{"compound": "In-Zn-O in the amorphous phase (In:Zn at. ratio 5:1)", "system": "Zn atom (bonded to 5 O; 2.46 Å from the defect) at an O vacancy holding two H (charge +2; as one H on metal and a hydroxyl; the missing O was bonded to 2 In and 1 Zn; nearest metals Zn at 1.8 Å, In at 2.2 Å, In at 2.5 Å, In at 3.4 Å and In at 3.4 Å)", "method": "DFT (r2SCAN)", "remark": "not checked against measurements; a learned potential made the glass; without the cell's charged background, about 0.2 eV higher per unit of positive charge; with the core hole its sign may differ", "initial-state Zn 1s core-level binding energy shift relative to the Zn average in the defect-free film [eV]": 0.41, "Zn 1s binding energy shift in the initial-state approximation, relative to the same atom without the defect [eV]": 0.61}
{"compound": "amorphous oxide with a metal composition of In:Ga:Zn = 1:3:2", "system": "Zn atom (bonded to 4 O; 3.65 Å from the defect) at an O vacancy (charge +2; the missing O was bonded to 3 Ga; nearest metals Ga at 1.9 Å, Ga at 2.1 Å, Ga at 2.4 Å, Ga at 3.3 Å and Ga at 3.3 Å)", "method": "DFT (r2SCAN)", "remark": "not checked against measurements; a learned potential made the glass; includes a lasting rearrangement of the glass; without the cell's charged background, about 0.2 eV higher per unit of positive charge; with the core hole its sign may differ", "initial-state Zn 1s core-level binding energy shift relative to the Zn average in the defect-free film [eV]": -0.37, "Zn 1s binding energy shift in the initial-state approximation, relative to the same atom without the defect [eV]": 0.05}
{"compound": "InGaZnO4 (amorphous, low density, 5.53 g/cm³)", "system": "Zn atom (bonded to 4 O; 2.57 Å from the defect) at an O vacancy with one H 2.6 Å away (charge -1; as H on metal; the missing O was bonded to 2 In and 1 Zn; the metals nearest to the vacant site are In at 1.5 Å, In at 1.9 Å, Zn at 3.3 Å, Zn at 3.4 Å and Zn at 3.5 Å)", "method": "DFT (r2SCAN)", "remark": "not checked against measurements; a learned potential made the glass; the structure isn't a minimum in HSE06; metals trap two of the electrons, and in HSE06 such forms are almost never as stable as charge +1; without the cell's charged background, about 0.2 eV higher per unit of positive charge; with the core hole its sign may differ", "initial-state Zn 1s core-level binding energy shift relative to the Zn average in the defect-free film [eV]": 0.30, "Zn 1s binding energy shift in the initial-state approximation, relative to the same atom without the defect [eV]": 0.12}
{"compound": "amorphous In-Zn oxide (In:Zn = 1:2)", "system": "Zn atom (bonded to 5 O; 2.95 Å from the defect) at interstitial H (charge -1; as H on metal; nearest metals Zn at 1.7 Å, Zn at 1.7 Å, Zn at 2.6 Å, Zn at 2.7 Å and Zn at 2.9 Å)", "method": "DFT (r2SCAN)", "remark": "not checked against measurements; a learned potential made the glass; usually not the lowest form at this charge; includes a lasting rearrangement of the glass; without the cell's charged background, about 0.2 eV higher per unit of positive charge; with the core hole its sign may differ", "initial-state Zn 1s core-level binding energy shift relative to the Zn average in the defect-free film [eV]": -0.31, "Zn 1s binding energy shift in the initial-state approximation, relative to the same atom without the defect [eV]": -0.13}
{"compound": "amorphous oxide with a metal composition of In:Ga:Zn = 2:3:1", "system": "Zn atom (bonded to 4 O; 3.43 Å from the defect) at an O vacancy with one H 2.5 Å away (charge -1; as H on metal; the missing O was bonded to 2 Ga and 1 Zn; the metals nearest to the vacant site are Ga at 1.4 Å, Zn at 1.6 Å, Ga at 2.9 Å, Ga at 3.4 Å and Zn at 3.4 Å)", "method": "DFT (r2SCAN)", "remark": "not checked against measurements; a learned potential made the glass; metals trap two of the electrons, and in HSE06 such forms are almost never as stable as charge +1; without the cell's charged background, about 0.2 eV higher per unit of positive charge; with the core hole its sign may differ", "initial-state Zn 1s core-level binding energy shift relative to the Zn average in the defect-free film [eV]": -0.50, "Zn 1s binding energy shift in the initial-state approximation, relative to the same atom without the defect [eV]": 0.03}
{"compound": "Ga-Zn-O in the amorphous phase (Ga:Zn at. ratio 1:1)", "system": "Zn atom (bonded to 4 O; 3.79 Å from the defect) at interstitial H (charge +1; as a hydroxyl; nearest metals Ga at 2.4 Å, Zn at 2.4 Å, Ga at 2.7 Å, Ga at 2.7 Å and Zn at 2.9 Å)", "method": "DFT (r2SCAN)", "remark": "not checked against measurements; a learned potential made the glass; includes a lasting rearrangement of the glass; without the cell's charged background, about 0.2 eV higher per unit of positive charge; with the core hole its sign may differ", "initial-state Zn 1s core-level binding energy shift relative to the Zn average in the defect-free film [eV]": 0.42, "Zn 1s binding energy shift in the initial-state approximation, relative to the same atom without the defect [eV]": 0.01}
{"compound": "Ga-Zn-O in the amorphous phase (Ga:Zn at. ratio 1:5)", "system": "Zn atom (bonded to 4 O; 3.48 Å from the defect) at an O vacancy holding two H (charge 0; as two H on metals; the missing O was bonded to 1 Ga and 3 Zn; nearest metals Ga at 1.6 Å, Zn at 2.1 Å, Zn at 2.2 Å, Zn at 3.0 Å and Zn at 3.5 Å)", "method": "DFT (r2SCAN)", "remark": "not checked against measurements; a learned potential made the glass; includes a lasting rearrangement of the glass; with the core hole its sign may differ", "initial-state Zn 1s core-level binding energy shift relative to the Zn average in the defect-free film [eV]": -0.37, "Zn 1s binding energy shift in the initial-state approximation, relative to the same atom without the defect [eV]": -0.13}
{"compound": "amorphous oxide with a metal composition of In:Ga:Zn = 1:3:6", "system": "Zn atom (bonded to 4 O; 3.27 Å from the defect) at an O vacancy holding one H (charge -1; as H on metal; the missing O was bonded to 1 Ga and 3 Zn; nearest metals Zn at 1.7 Å, Ga at 1.8 Å, Zn at 2.1 Å, Zn at 2.1 Å and Ga at 3.4 Å)", "method": "DFT (r2SCAN)", "remark": "not checked against measurements; a learned potential made the glass; it may ionize in a larger cell; metals trap two of the electrons, and in HSE06 such forms are almost never as stable as charge +1; without the cell's charged background, about 0.2 eV higher per unit of positive charge; with the core hole its sign may differ", "initial-state Zn 1s core-level binding energy shift relative to the Zn average in the defect-free film [eV]": -0.41, "Zn 1s binding energy shift in the initial-state approximation, relative to the same atom without the defect [eV]": -0.12}